{"compound": "Cd2Zn2S3Te", "space_group": "R3m", "system": "-2% biaxial strain in the (0001) plane", "method": "DFT (PBEsol)", "remark": "without LO-TO splitting", "highest-frequency Γ mode without LO–TO splitting [cm^-1]": 331}